Compound, Functional, Remark, Result
dissociation of adsorbed cyclo[CCHCHCHCHCH] into cyclo[CCCHCHCHCH]* and H* on Mo(110), harmonic transition-state theory on r2SCAN+rVV10//rev-vdW-DF2, the same calculation in rev-vdW-DF2 missed its lab check on barriers, "log10 of the forward rate constant in s⁻¹ at 200 °C 5.2; log10 of the forward rate constant in s⁻¹ at 300 °C 6.7; log10 of the forward rate constant in s⁻¹ at 400 °C 7.7; log10 of the reverse rate constant in s⁻¹ at 300 °C, per site at unit coverages 1.8"
reaction Ru(EtCp)2* + O* → Ru(cyclo[C(CH2CH3)CCHCHCH])(EtCp)* + OH* on Ru(10-15), harmonic transition-state theory on optB88-vdW//rev-vdW-DF2, the same calculation in rev-vdW-DF2 missed its lab check on barriers, "log10 of the forward rate constant in s⁻¹ at 200 °C, per site at unit coverages -1.2; log10 of the forward rate constant in s⁻¹ at 300 °C, per site at unit coverages 1.1; log10 of the forward rate constant in s⁻¹ at 400 °C, per site at unit coverages 2.7; log10 of the reverse rate constant in s⁻¹ at 300 °C, per site at unit coverages -15.3"
SiHF2* dissociation to SiHF* + F* at the (111) surface of iridium, harmonic transition-state theory on RPBE//rev-vdW-DF2, -, "log10 of the forward rate constant in s⁻¹ at 200 °C -3.7; log10 of the forward rate constant in s⁻¹ at 300 °C -1.0; log10 of the forward rate constant in s⁻¹ at 400 °C 1.0; log10 of the reverse rate constant in s⁻¹ at 300 °C, per site at unit coverages 8.7"
the reaction CFCO* → CF* + CO* on Rh(211), harmonic transition-state theory on r2SCAN+rVV10//rev-vdW-DF2, the same calculation in rev-vdW-DF2 missed its lab check on barriers; the slab's lower magnetic state isn't used, "log10 of the forward rate constant in s⁻¹ at 200 °C 5.8; log10 of the forward rate constant in s⁻¹ at 300 °C 7.2; log10 of the forward rate constant in s⁻¹ at 400 °C 8.2; log10 of the reverse rate constant in s⁻¹ at 300 °C, per site at unit coverages -2.5"